Computed values

1. amorphous HfO2 surface with an OH density of 6.7 nm⁻², tetrakis(dimethylamido)hafnium adsorbed on a full inhibitor layer of pivalic acid (bound by tBuCOOH + OH* → C5H9O2* + H2O; 3.3 per nm²), 1.19 nm² of surface per supercell: r2SCAN+rVV10 (remark: one patch of a glass that a learned potential made) shortest distance from the molecule's N to an inhibitor's H 2.64 angstrom, elevation of the precursor's Hf above the highest non-hydrogen atom of the undisturbed layer 2.3 angstrom, adsorbate net charge from Bader analysis 0.01 e
2. clean (0001) surface of ruthenium, tetrakis(dimethylamido)hafnium adsorbed on a full inhibitor layer of ethanethiol (bound by EtSH → C2H5S* + ½ H2; 6.3 per nm²), 1.57 nm² of surface per supercell: r2SCAN+rVV10 shortest distance from the molecule's N to an inhibitor's H 2.59 angstrom, elevation of the precursor's Hf above the highest non-hydrogen atom of the undisturbed layer 3.6 angstrom, adsorbate net charge from Bader analysis 0.02 e